Simulation summary

Task: estimate the PBEsol ΔSCF on r²SCAN+rVV10 geometries result for a surface Y atom (bonded to 3 O and 4 F; 1.2 Å below the surface's top heavy atom; one of 5 alike) of bixbyite-type Y$_{2}$O$_{3}$(111) fluorinated to 9.3 F atoms/nm² (remark: its lab check passed, but had no case like this; one of several forms of this termination; its calibration, in a metal, may not carry over; less sure for a transition metal in a compound).
Answer: Y 3d5/2 ionization potential (IP, relative to vacuum, aligned to one experimental line) 162.12 eV